Computed values

Compound	Symmetry	Theory	Density of electronic states g(E) within roughly 0.2 eV on either side of the Fermi level [states/eV per atom]
In3BN3Sb	P3m1	rev-vdW-DF2	0.179